Computed values

Compound, Symmetry, System, observed, Functional, Calculated min. direct gap [eV]
Mg2Zn2S3Se, P3m1, -, -, PBE, 1.937
zinc-blende GaAs, -, +1.5% biaxial strain in the (001) plane, "unstrained GaAs (sphalerite, F-43m): band gap = 1.43 eV (at Γ)", PBE, 0.263
Al5PAs4, R3m, -0.5% biaxial strain in the (0001) plane, -, PBEsol, 2.020
CuAsBr4, C2/m, at 0.5 GPa, -, LDA, 0.245
ordered Sc0.75In0.25N, C2/m, -, -, LDA (VWN), 1.375
NaLiBa2As2, P-62m, +1.5% biaxial strain in the (10-10) plane, -, HSE06@PBE, 1.440
platinum sulfide (PtS), P42/mmc, +0.5% biaxial strain in the (100) plane, "PtS (tetragonal, B17, P42/mmc): band gap = 0.64 eV (polycrystal, thermal gap, p-type)", GW (G₀W₀@PBE), 1.148
LaTaN2F2, Cmc21, +2.25% shear strain between [001] and [010], -, HSE06@PBE, 4.255